Q: What does r2SCAN give for cubic MgHf₃N [Pm3̄m]?
A: The net moment is 0.0 μB/atom.

Q: What does HSE06 give for Ca3BN3 [P4/mmm]?
A: The calculated least direct gap is 1.32 eV.